Calculated properties

We ran PBEsol+DMFT on the neutral Vac_{Fe} defect (14-fold site) in Fe4CoAl [P4/mmm] (24-atom cell) and found that its max. long-lived d moment (PM state) is 2.430 μ_B and its max. instantaneous d moment is 2.703 μ_B.